Calculated properties

We ran DFT (PBEsol) on ZrGe3O8 (P2/c) (P2/c order with 25% unlike pairs) and found that its V/N is 11.4 Å³ per atom.
When Hf2V2Si3Ge (Pm) is calculated with r2SCAN meta-GGA, the N(E) within ~0.2 eV of EF is 0.493 states/eV per atom.
When H2YGaO4 (Pm) ((001) biaxial strain, ε = -2%) is calculated with DFT (PBE), the first-shell H bond distance (max.) is 1.025 Å and the strain perpendicular to the (001) plane is 1.739 %.
When TiMoRh3Co3 (P-4m2) is calculated with MACE-MPA-0 (machine-learned potential), the isotropic shear modulus μ (Hill approximation) is 116.2 GPa, the modulus of elasticity (Hill average) is 298.9 GPa, the elastic stiffness constant C11 is 351.6 GPa, the elastic stiffness constant C12 is 179.2 GPa, the elastic stiffness constant C13 is 174.7 GPa and the elastic stiffness constant C33 is 338.9 GPa.